Relaxed structures from a DFT study of these cases:
- W on Zn's site with added H near the interface of amorphous Al2O3 on amorphous InGaZn4O7
- W on Zn's site near the interface of amorphous Al2O3 on amorphous InGaZn4O7

They can include metastable forms and reference structures, such as a clean host or a free molecule. Learned potentials proposed many of the starting structures, and made any amorphous part.

A periodic cell (Al52Ga11In11O155WZn43, charge +4), relaxed in r2SCAN:
273
Lattice="11 0 0 0 11 0 0 0 25.5228" pbc="T T T"
Al 3.636 1.343 0.029
O 2.206 0.299 0.059
Zn 3.592 4.327 0.066
Zn 2.446 6.818 0.14
Zn 0.559 1.297 0.174
O 5.539 3.885 0.163
O 8.578 7.757 0.241
Al 10.691 4.583 0.335
Zn 10.562 7.896 0.41
Zn 5.11 8.669 0.395
Ga 6.668 0.505 0.509
In 7.551 5.846 0.613
O 7.02 9.734 0.636
O 3.217 8.776 0.767
Zn 8.633 2.347 1.358
O 3.011 5.585 1.447
O 6.042 7.219 1.468
O 3.955 1.929 1.683
O 10.42 1.576 1.835
O 7.761 4.029 2.019
O 6.899 1.389 2.118
O 10.831 4.496 2.145
O 0.795 7.644 2.118
In 5.728 3.213 2.24
In 7.728 8.479 2.196
Zn 4.464 6.546 2.355
Zn 1.334 5.773 2.491
Zn 2.307 8.879 2.536
O 8.727 6.668 2.723
Zn 10.598 10.925 2.792
Ga 3.026 0.983 2.968
O 1.637 10.707 2.989
Zn 0.339 2.809 3.142
O 9.479 9.384 3.145
O 4.922 4.917 3.318
Zn 10.425 7.667 3.489
In 8.936 4.8 3.588
O 3.772 7.933 3.593
O 4.386 0.034 3.785
Zn 6.348 0.655 3.834
O 2.159 2.433 3.833
O 6.94 9.6 3.797
Zn 5.123 9.112 4.344
O 5.502 2.522 4.38
O 1.916 5.499 4.418
In 3.443 3.91 4.557
O 10.193 3.42 4.712
O 10.276 0.204 4.842
Zn 5.778 5.8 4.822
O 0.991 8.469 4.831
Ga 8.64 10.038 4.786
Zn 1.111 10.439 4.954
Zn 2.638 7.303 5.051
O 9.932 6.464 5.192
O 7.593 4.971 5.276
O 7.655 0.519 5.446
Zn 4.229 0.655 5.622
In 0.359 4.89 5.729
O 6.459 7.364 5.672
Zn 9.417 1.644 5.916
Ga 8.181 6.751 5.977
O 4.625 4.693 6.06
O 2.396 0.23 6.176
In 6.44 3.274 6.161
O 4.888 9.776 6.183
O 8.92 8.818 6.274
In 10.904 8.047 6.533
O 1.716 3.621 6.697
O 3.286 7.635 6.846
Zn 6.459 10.862 6.845
Zn 1.505 1.702 6.911
O 5.313 1.536 7.023
Zn 5.327 8.108 7.153
O 8.274 2.615 7.254
Zn 2.958 9.608 7.306
O 0.507 6.199 7.499
O 10.736 1.352 7.557
Zn 4.539 5.118 7.929
O 8.591 6.736 7.864
O 0.987 9.181 7.852
O 6.191 4.081 8.196
Zn 2.228 6.919 8.267
O 6.594 9.644 8.338
Ga 1.813 3.88 8.533
Zn 4.148 1.282 8.563
Zn 9.808 2.695 8.562
O 5.5 6.771 8.597
In 8.373 8.751 8.562
Zn 0.179 10.76 8.564
Zn 6.952 2.405 8.788
Zn 7.098 5.657 8.847
O 2.459 2.189 8.928
Zn 10.095 5.73 8.86
O 3.839 10.369 8.918
O 2.993 5.131 9.143
O 0.124 4.042 9.364
O 9.504 10.182 9.592
O 5.658 1.432 9.882
O 2.597 7.655 10.012
Zn 5.661 10.269 10.002
O 8.607 2.209 10.084
O 8.475 5.199 10.095
Zn 4.862 7.353 10.249
O 1.175 0.014 10.253
O 10.526 6.942 10.515
O 7.73 7.609 10.583
Ga 8.588 0.44 10.729
In 2.841 9.704 10.66
In 2.133 1.737 11.013
Zn 3.459 5.015 11.208
Ga 1.279 7.232 11.2
Ga 8.321 3.689 11.281
O 4.757 8.942 11.285
O 7.132 10.539 11.259
Ga 5.35 2.365 11.426
O 6.491 3.826 11.426
Zn 0.385 4.389 11.39
Zn 10.853 10.109 11.367
O 3.678 3.146 11.55
W 8.944 6.838 11.612
O 3.482 0.355 11.83
O 4.858 6.19 11.876
O 1.141 8.849 12.018
O 0.618 2.647 12.098
O 9.667 5.006 12.095
O 1.722 5.681 12.084
O 9.694 0.352 12.187
O 9.47 8.322 12.517
Zn 6.236 5.244 12.779
O 8.435 2.617 12.886
Zn 7.325 9.773 12.921
Zn 4.703 7.877 12.98
Ga 10.16 1.944 13.149
O 5.608 1.58 13.172
O 7.982 6.336 13.33
Al 4.076 0.502 13.458
Zn 0.096 8.542 13.725
O 2.974 7.522 13.849
O 6.351 8.385 14.008
Ga 7.087 2.4 14.145
Zn 4.304 3.194 14.118
Zn 9.719 5.304 14.051
Al 2.052 6.013 14.089
Zn 1.554 2.651 14.204
O 2.73 4.366 14.235
O 0.247 6.645 14.238
O 0.25 1.148 14.321
O 3.158 1.617 14.341
O 6.205 4.081 14.33
O 4.222 9.949 14.348
O 10.485 3.624 14.429
O 7.168 10.682 14.613
O 1.249 9.601 14.839
Al 7.545 7.402 14.929
Al 2.862 8.887 14.974
Al 5.756 9.817 15.327
Al 0.37 10.979 15.558
O 9.088 7.847 15.672
O 7.821 1.899 15.757
O 9.709 10.399 15.913
Al 8.143 0.188 15.979
O 4.336 5.662 15.991
O 1.836 5.957 15.983
O 4.611 3.212 16.146
Al 10.767 3.706 16.149
Al 5.907 4.778 16.065
O 6.805 6.375 16.091
Al 0.237 6.685 16.09
Al 2.983 4.383 16.178
O 1.497 3.215 16.271
O 10.091 5.394 16.501
O 5.314 0.134 16.588
O 3.187 8.377 16.602
O 6.464 8.89 16.66
Al 9.717 8.938 16.936
O 7.399 4.155 16.978
O 0.876 0.533 17.057
Al 4.836 1.771 17.144
O 0.326 8.167 17.062
O 9.825 2.856 17.28
Al 3.536 6.457 17.425
Al 1.619 1.963 17.573
Al 7.944 2.511 17.561
Al 8.594 5.306 17.564
O 7.745 0.057 17.717
Al 6.439 7.45 17.776
O 3.084 4.693 17.94
Al 1.923 8.629 17.872
O 3.288 1.517 17.958
Al 6.115 10.256 18.021
O 6.165 2.337 18.211
O 5.068 6.503 18.403
O 7.829 6.601 18.48
O 2.432 7.157 18.623
O 9.464 9.425 18.632
O 2.238 10.038 18.831
O 1.087 2.925 18.94
O 5.959 8.793 19.039
O 8.767 1.909 19.14
O 9.206 4.582 19.111
Al 10.198 3.054 19.151
O 5.12 0.132 19.35
Al 8.958 0.144 19.261
Al 3.356 0.329 19.277
Al 2.522 4.169 19.509
Al 5.76 3.096 19.74
O 6.483 4.697 20.044
Al 9.993 8.513 20.047
O 3.957 3.096 20.117
O 1.138 5.278 20.07
Al 5.203 5.923 20.081
O 0.727 8.403 20.091
Al 8.19 5.622 20.16
O 10.679 0.246 20.252
Al 2.023 6.94 20.335
Al 1.191 10.134 20.419
O 9.293 7.019 20.453
O 3.578 5.575 20.635
Al 5.037 8.642 20.564
O 7.759 10.771 20.553
O 2.452 0.42 20.794
Al 6.127 0.344 20.916
O 10.537 3.022 20.975
O 3.3 8.337 20.958
O 5.93 2.076 21.167
O 5.86 7.159 21.182
Al 0.577 4.36 21.437
O 9.541 9.184 21.65
Al 10.753 1.412 21.683
O 5.299 9.964 21.672
Al 4.277 2.626 21.862
O 8.393 5.545 22.026
O 2.189 3.77 22.07
O 1.826 6.632 22.139
Al 9.023 7.303 22.19
Al 8.41 10.463 22.235
O 0.969 10.046 22.348
O 9.239 1.107 22.52
Al 3.297 5.342 22.516
Al 2.365 0.309 22.582
Al 2.958 8.091 22.729
O 3.979 1.137 22.78
O 4.723 4.092 22.814
O 6.835 0.322 22.976
O 1.074 1.594 22.959
O 10.806 4.808 22.988
O 7.638 7.934 23.029
Al 5.971 7.239 23.085
O 4.203 6.86 23.165
Al 8.971 4.573 23.337
O 10.42 7.492 23.297
O 7.565 3.382 23.397
Al 10.622 9.313 23.375
Al 5.076 10.556 23.397
Al 7.903 1.66 23.53
O 3.263 9.85 23.506
Al 0.795 6.36 23.646
Al 1.643 3.252 23.779
O 8.966 9.941 23.91
Al 6.052 4.219 23.986
O 2.318 5.116 24.121
O 5.78 8.881 24.124
O 6.517 5.89 24.213
O 1.911 7.886 24.2
Al 7.719 8.88 24.586
O 3.029 2.719 24.738
Al 2.128 9.559 25.024
O 5.067 0.403 25.104
O 0.409 3.149 25.13
O 9.081 4.747 25.125
O 0.303 9.568 25.093
O 8.029 1.473 25.261
O 0.385 6.141 25.443

A periodic cell (Al52Ga11In11O155WZn43), relaxed in r2SCAN:
273
Lattice="11 0 0 0 11 0 0 0 25.5228" pbc="T T T"
Al 3.599 1.341 0.038
Zn 3.538 4.385 0.076
Zn 0.538 1.331 0.217
O 5.5 3.912 0.173
O 8.552 7.734 0.176
Al 10.639 4.581 0.347
Zn 2.228 6.953 0.375
Zn 5.038 8.622 0.364
Ga 6.617 0.457 0.495
Zn 10.49 7.908 0.527
O 6.981 9.694 0.582
In 7.466 5.767 0.664
O 3.154 8.828 0.791
Zn 8.615 2.215 1.415
O 5.902 7.195 1.386
O 2.931 5.584 1.457
O 3.947 1.84 1.694
O 10.418 1.508 1.842
O 7.731 3.843 2.033
O 6.849 1.302 2.106
O 10.8 4.45 2.135
In 7.715 8.391 2.126
O 0.809 7.61 2.169
In 5.676 3.127 2.284
Zn 4.423 6.474 2.396
O 8.379 6.451 2.506
Zn 1.283 5.707 2.598
Zn 2.361 8.869 2.644
Zn 10.724 10.856 2.834
O 9.534 9.318 2.943
Ga 3.052 0.92 3.063
O 1.673 10.647 3.061
Zn 0.323 2.75 3.172
O 4.839 4.805 3.307
In 8.93 4.718 3.55
O 3.754 7.856 3.649
O 2.162 2.436 3.745
Zn 10.557 7.776 3.745
O 6.946 9.526 3.672
O 4.43 10.889 3.726
Zn 6.353 0.499 3.788
O 5.391 2.398 4.431
O 1.921 5.472 4.447
Zn 5.211 8.94 4.422
Ga 8.661 9.97 4.612
O 10.213 3.304 4.726
In 3.368 3.854 4.678
O 10.302 0.116 4.831
Zn 5.736 5.715 4.786
O 9.913 6.188 4.826
O 0.942 8.387 5.042
O 7.516 4.873 5.166
Zn 2.598 7.274 5.152
O 7.684 0.409 5.35
Zn 1.121 10.379 5.27
Zn 4.447 0.711 5.55
O 6.397 7.327 5.528
In 0.324 4.886 5.744
O 8.995 8.497 5.66
Ga 8.203 6.734 5.771
Zn 9.479 1.608 5.906
O 2.599 0.483 5.999
In 6.46 3.208 6.149
O 4.637 4.658 6.081
O 4.997 9.751 6.202
O 1.823 3.659 6.653
Zn 1.542 1.71 6.915
O 3.392 7.66 6.876
In 10.801 8.255 6.899
Zn 6.628 10.759 6.88
O 5.495 1.427 7.072
O 8.249 2.51 7.178
Zn 5.481 8.061 7.19
Zn 3.135 9.693 7.221
O 0.576 6.256 7.41
O 1.129 9.808 7.396
O 10.768 1.574 7.588
O 8.607 6.462 7.568
Zn 4.637 5.119 7.96
O 6.149 3.924 8.188
Zn 2.341 6.857 8.235
O 6.833 9.551 8.366
Zn 4.229 1.239 8.532
Ga 1.942 3.88 8.508
Zn 7.29 5.436 8.546
Zn 9.706 2.91 8.58
O 5.698 6.69 8.58
Zn 0.16 10.944 8.625
In 8.693 8.665 8.707
Zn 6.995 2.264 8.754
Zn 10.165 5.763 8.777
O 2.598 2.202 8.929
O 3.975 10.327 8.899
O 3.087 5.172 9.152
O 0.337 4.071 9.381
O 8.732 4.572 9.534
O 9.639 10.323 9.775
O 5.676 1.372 9.908
O 2.19 7.828 9.854
Zn 5.785 10.216 9.978
O 8.587 2.072 10.104
O 1.289 0.044 10.266
Zn 5.598 7.301 10.353
O 10.344 6.885 10.453
O 7.793 7.611 10.479
In 2.925 9.657 10.598
Ga 8.578 0.406 10.87
In 2.204 1.773 11.016
Ga 1.042 7.281 11.131
Ga 8.344 3.666 11.15
Zn 3.485 5.119 11.188
O 4.804 8.834 11.213
Zn 0.373 4.44 11.329
Ga 5.388 2.376 11.394
O 6.529 3.811 11.357
Zn 10.92 10.219 11.379
O 7.109 10.516 11.384
O 3.726 3.209 11.612
O 3.525 0.329 11.825
W 8.828 6.846 11.773
O 4.949 6.175 11.879
O 9.578 5.016 12.005
O 0.656 2.693 12.113
O 1.694 5.776 12.062
O 1.004 8.83 12.089
O 9.707 0.351 12.343
Zn 6.542 5.347 12.617
O 9.112 8.447 12.788
O 8.475 2.688 12.891
Zn 4.709 7.836 12.954
Zn 7.52 9.646 12.998
O 5.644 1.619 13.17
Ga 10.184 1.979 13.155
Al 4.119 0.547 13.443
O 8.124 6.303 13.699
Zn 10.905 8.596 13.709
O 2.984 7.555 13.851
Zn 4.308 3.315 13.961
Zn 9.72 5.281 14.022
Al 2.002 6.087 14.032
Ga 7.097 2.486 14.107
O 6.284 8.315 14.118
Zn 1.574 2.721 14.155
O 2.715 4.45 14.235
O 3.193 1.705 14.277
O 6.198 4.156 14.269
O 0.223 6.704 14.269
O 0.271 1.241 14.384
O 10.553 3.687 14.441
O 4.192 10 14.353
O 7.164 10.617 14.646
O 1.188 9.608 14.832
Al 2.822 8.93 14.934
Al 7.567 7.409 15.027
Al 5.73 9.77 15.302
Al 0.374 0.014 15.551
O 7.79 1.905 15.74
O 9.055 7.882 15.873
O 9.713 10.461 15.95
Al 8.114 0.197 15.972
Al 5.905 4.797 16.014
O 4.356 5.711 16.006
O 1.837 6.02 16.006
O 4.609 3.256 16.106
Al 2.994 4.425 16.143
Al 0.217 6.736 16.104
Al 10.784 3.766 16.163
O 6.859 6.381 16.242
O 1.513 3.256 16.275
O 5.297 0.157 16.578
O 10.096 5.431 16.567
O 3.174 8.438 16.58
O 6.366 8.896 16.711
O 7.396 4.155 16.944
Al 9.749 9.017 16.992
O 0.919 0.529 17.06
Al 4.827 1.803 17.088
O 0.34 8.22 17.099
O 9.847 2.848 17.254
Al 3.499 6.487 17.409
Al 1.619 1.994 17.547
Al 7.947 2.54 17.524
Al 8.505 5.402 17.517
O 7.727 0.039 17.72
Al 6.402 7.474 17.826
Al 1.94 8.679 17.85
O 3.289 1.551 17.945
O 3.077 4.719 17.932
Al 6.074 10.27 18.006
O 6.151 2.352 18.189
O 5.009 6.561 18.44
O 7.763 6.616 18.584
O 2.415 7.203 18.626
O 9.469 9.457 18.683
O 1.077 2.943 18.929
O 2.233 10.059 18.857
O 8.754 1.922 19.111
Al 10.177 3.082 19.116
O 9.153 4.589 19.063
O 5.956 8.833 19.086
Al 8.928 0.162 19.259
Al 3.336 0.374 19.279
O 5.094 0.159 19.351
Al 2.498 4.19 19.495
Al 5.724 3.09 19.719
O 6.438 4.687 20.043
O 3.922 3.092 20.106
O 1.113 5.3 20.062
Al 8.175 5.623 20.149
Al 5.173 5.923 20.084
O 0.721 8.427 20.139
Al 9.992 8.508 20.068
O 10.662 0.275 20.265
Al 2.005 6.964 20.338
Al 1.169 10.16 20.435
O 9.342 6.987 20.465
O 3.547 5.57 20.633
Al 5.012 8.639 20.576
O 7.739 10.803 20.558
O 2.429 0.439 20.809
Al 6.099 0.349 20.913
O 10.506 3.048 20.948
O 3.283 8.329 20.982
O 5.894 2.08 21.157
O 5.832 7.155 21.187
Al 0.545 4.384 21.433
O 9.502 9.186 21.642
Al 10.723 1.446 21.681
O 5.263 9.978 21.665
Al 4.24 2.626 21.852
O 2.157 3.77 22.049
O 8.351 5.544 22.013
O 1.803 6.633 22.144
Al 9.011 7.295 22.189
Al 8.392 10.476 22.232
O 0.923 10.075 22.373
O 9.21 1.129 22.521
Al 3.256 5.332 22.518
Al 2.324 0.324 22.604
O 3.942 1.145 22.78
O 4.684 4.081 22.811
Al 2.946 8.065 22.758
O 1.043 1.626 22.944
O 6.807 0.323 22.963
O 10.757 4.819 22.976
O 7.612 7.934 23.004
Al 5.951 7.219 23.083
O 4.185 6.824 23.159
Al 8.918 4.586 23.348
O 10.414 7.491 23.274
O 7.52 3.375 23.393
Al 10.595 9.302 23.401
Al 5.038 10.543 23.392
Al 7.869 1.658 23.542
O 3.228 9.837 23.493
Al 0.788 6.359 23.679
Al 1.62 3.27 23.788
O 8.939 9.943 23.898
Al 6.006 4.211 23.996
O 2.252 5.092 24.102
O 5.727 8.862 24.087
O 6.514 5.871 24.184
O 1.911 7.858 24.232
Al 7.694 8.864 24.571
O 3.007 2.739 24.763
Al 2.085 9.561 25.023
O 5.021 0.394 25.075
O 0.37 3.16 25.118
O 9.035 4.735 25.122
O 0.268 9.525 25.11
O 7.982 1.44 25.26
O 2.151 0.319 25.487
O 0.316 6.153 25.454

A periodic cell (Al52Ga11In11O155WZn43), relaxed in r2SCAN:
273
Lattice="11 0 0 0 11 0 0 0 25.5228" pbc="T T T"
Al 3.618 1.343 0.034
Zn 3.558 4.378 0.049
O 5.504 3.87 0.149
Zn 0.551 1.316 0.231
O 8.563 7.749 0.168
Al 10.679 4.56 0.344
Zn 2.23 6.976 0.416
Zn 10.509 7.881 0.443
Zn 5.082 8.623 0.407
Ga 6.631 0.485 0.517
O 7.004 9.717 0.601
In 7.554 5.795 0.673
O 3.2 8.844 0.803
Zn 8.616 2.28 1.427
O 2.994 5.582 1.438
O 6.005 7.19 1.43
O 3.957 1.86 1.687
O 10.412 1.52 1.831
O 7.732 3.947 2.041
O 6.864 1.35 2.122
O 10.854 4.45 2.129
O 0.89 7.583 2.061
In 7.756 8.43 2.148
In 5.679 3.167 2.276
Zn 4.474 6.479 2.392
O 8.663 6.548 2.515
Zn 1.365 5.659 2.597
Zn 2.376 8.874 2.678
Zn 10.721 10.881 2.835
O 9.558 9.321 3.026
O 1.689 10.676 3.034
Ga 3.073 0.943 3.053
Zn 0.346 2.755 3.164
O 4.882 4.835 3.338
Zn 10.552 7.665 3.508
In 8.95 4.779 3.596
O 3.824 7.869 3.638
O 6.995 9.542 3.718
Zn 6.379 0.544 3.82
O 2.172 2.421 3.797
O 4.447 10.927 3.756
Zn 5.237 8.986 4.437
O 5.399 2.426 4.458
O 1.941 5.473 4.466
O 10.193 3.345 4.692
In 3.411 3.852 4.714
Ga 8.704 9.991 4.688
O 10.33 0.145 4.834
Zn 5.764 5.776 4.812
O 1.058 8.421 4.784
O 9.95 6.381 4.991
Zn 2.685 7.25 5.13
O 7.574 4.987 5.232
Zn 1.151 10.403 5.18
O 7.702 0.441 5.37
Zn 4.423 0.703 5.596
O 6.414 7.396 5.577
In 0.349 4.835 5.769
Zn 9.479 1.641 5.872
Ga 8.195 6.839 5.862
O 8.948 8.692 6.022
O 2.577 0.383 6.122
In 6.472 3.255 6.146
O 4.69 4.711 6.102
O 4.998 9.78 6.222
In 10.909 8.058 6.517
O 1.909 3.66 6.673
Zn 1.573 1.737 6.95
O 3.373 7.672 6.9
Zn 6.649 10.755 6.881
O 5.514 1.44 7.113
O 8.25 2.537 7.141
Zn 5.451 8.104 7.232
Zn 3.062 9.669 7.242
O 0.593 6.266 7.429
O 0.973 9.594 7.382
O 10.774 1.568 7.569
O 8.639 6.662 7.696
Zn 4.676 5.153 7.979
O 6.19 3.953 8.219
Zn 2.333 6.894 8.297
O 6.785 9.544 8.391
Zn 4.226 1.208 8.544
Zn 9.706 2.915 8.515
Ga 2.002 3.918 8.53
Zn 0.126 10.892 8.514
Zn 7.324 5.456 8.595
O 5.743 6.723 8.618
Zn 6.959 2.219 8.684
Zn 10.223 5.741 8.795
O 2.63 2.224 8.938
In 8.496 8.492 8.9
O 3.908 10.304 8.928
O 3.146 5.204 9.184
O 0.403 4.125 9.425
O 8.792 4.518 9.477
O 9.588 10.194 9.624
O 5.673 1.386 9.95
O 8.555 2.026 10.045
O 2.1 7.752 9.954
Zn 5.691 10.202 9.99
O 10.151 7.29 10.107
O 1.256 0.06 10.158
Zn 5.61 7.275 10.419
O 7.735 7.391 10.637
In 2.843 9.597 10.628
Ga 8.55 0.331 10.727
In 2.212 1.758 10.979
Ga 8.368 3.623 11.087
Zn 3.443 5.175 11.211
Ga 0.807 7.312 11.174
O 4.756 8.814 11.229
Zn 10.922 10.259 11.287
O 7.144 10.371 11.292
Ga 5.405 2.473 11.377
O 6.586 3.909 11.396
Zn 0.445 4.413 11.368
O 3.734 3.241 11.64
O 3.456 0.289 11.833
O 9.583 5.095 11.92
W 9.098 6.967 11.862
O 4.96 6.169 11.955
O 0.663 2.653 12.118
O 1.663 5.797 12.085
O 1.056 8.94 12.06
O 9.667 0.348 12.215
Zn 6.416 5.289 12.808
O 9.225 8.525 12.824
O 8.494 2.723 12.878
Zn 4.663 7.861 12.97
Zn 7.483 9.647 12.977
O 5.644 1.611 13.132
Ga 10.173 1.925 13.091
Al 4.104 0.527 13.421
O 8.043 6.267 13.62
Zn 0.068 8.634 13.712
O 2.944 7.546 13.873
Zn 4.276 3.277 13.979
Zn 9.618 5.207 14.009
Al 1.953 6.062 14.014
Ga 7.105 2.429 14.094
Zn 1.555 2.679 14.149
O 6.31 8.328 14.095
O 2.697 4.425 14.224
O 0.142 6.707 14.226
O 3.183 1.663 14.296
O 6.193 4.082 14.337
O 0.21 1.202 14.366
O 10.568 3.695 14.426
O 4.213 9.979 14.351
O 7.173 10.639 14.62
O 1.246 9.64 14.89
Al 7.538 7.368 15.017
Al 2.853 8.912 14.971
Al 5.753 9.777 15.299
Al 0.358 0.015 15.575
O 7.815 1.895 15.733
O 9.04 7.825 15.856
O 9.705 10.41 15.933
Al 8.127 0.185 15.967
O 4.317 5.694 16.001
O 1.753 5.979 15.95
O 4.583 3.244 16.131
Al 2.947 4.43 16.132
Al 5.867 4.763 16.061
Al 0.146 6.726 16.059
Al 10.786 3.76 16.153
O 6.787 6.365 16.212
O 1.504 3.227 16.268
O 5.308 0.142 16.575
O 10.066 5.407 16.555
O 3.187 8.388 16.606
O 6.404 8.891 16.696
O 7.383 4.146 16.974
Al 9.723 8.974 16.983
O 0.853 0.556 17.088
Al 4.82 1.784 17.094
O 0.321 8.19 17.081
O 9.838 2.862 17.256
Al 3.519 6.476 17.43
Al 7.947 2.518 17.525
Al 1.618 1.989 17.561
Al 8.535 5.347 17.555
O 7.737 0.038 17.712
Al 6.413 7.451 17.807
O 3.283 1.516 17.941
O 3.045 4.72 17.922
Al 1.917 8.638 17.854
Al 6.09 10.256 18.008
O 6.152 2.326 18.185
O 5.031 6.524 18.436
O 7.78 6.597 18.557
O 2.418 7.178 18.633
O 9.462 9.437 18.672
O 2.223 10.039 18.831
O 1.083 2.944 18.934
O 8.76 1.91 19.109
Al 10.185 3.067 19.123
O 9.172 4.579 19.097
O 5.958 8.806 19.067
Al 8.942 0.15 19.259
Al 3.342 0.334 19.267
O 5.102 0.131 19.351
Al 2.507 4.189 19.5
Al 5.741 3.079 19.715
O 6.459 4.675 20.043
O 3.942 3.094 20.089
O 1.12 5.295 20.071
Al 5.191 5.908 20.091
O 0.724 8.412 20.119
Al 9.994 8.504 20.066
Al 8.179 5.62 20.164
O 10.668 0.26 20.254
Al 2.015 6.954 20.345
Al 1.176 10.144 20.426
O 9.324 6.995 20.464
O 3.56 5.564 20.627
Al 5.032 8.625 20.576
O 7.748 10.788 20.553
O 2.443 0.414 20.792
Al 6.109 0.338 20.92
O 10.516 3.026 20.949
O 3.3 8.323 20.975
O 5.907 2.07 21.148
O 5.859 7.141 21.181
Al 0.561 4.358 21.429
O 9.524 9.186 21.643
Al 10.737 1.426 21.679
O 5.292 9.955 21.672
Al 4.25 2.625 21.844
O 2.184 3.75 22.027
O 8.37 5.541 22.024
O 1.827 6.636 22.143
Al 9.026 7.29 22.198
Al 8.402 10.468 22.232
O 0.943 10.061 22.353
O 9.224 1.117 22.519
Al 3.281 5.324 22.515
Al 2.345 0.308 22.592
O 3.964 1.13 22.755
O 4.713 4.082 22.795
Al 2.969 8.059 22.761
O 1.065 1.61 22.923
O 6.824 0.318 22.963
O 10.78 4.806 22.963
O 7.627 7.942 23
O 4.211 6.819 23.147
Al 5.974 7.21 23.093
Al 8.947 4.57 23.346
O 10.439 7.486 23.272
O 7.545 3.368 23.384
Al 10.615 9.302 23.388
Al 5.058 10.536 23.4
O 3.25 9.83 23.488
Al 7.889 1.651 23.551
Al 0.822 6.346 23.673
Al 1.642 3.251 23.774
O 8.956 9.941 23.898
Al 6.032 4.207 23.997
O 2.272 5.072 24.079
O 5.751 8.855 24.111
O 6.539 5.868 24.197
O 1.945 7.846 24.242
Al 7.698 8.879 24.572
O 3.034 2.727 24.732
Al 2.118 9.556 25.031
O 5.044 0.397 25.076
O 0.398 3.141 25.103
O 9.07 4.716 25.12
O 0.295 9.523 25.088
O 7.996 1.458 25.272
O 0.337 6.128 25.425
O 2.173 0.318 25.475
